orthorhombic LaTl<sub>2</sub>Bi<sub>2</sub> (Cmcm, #63) by r2SCAN+rVV10 => mean atomic volume 31.8 A^3/atom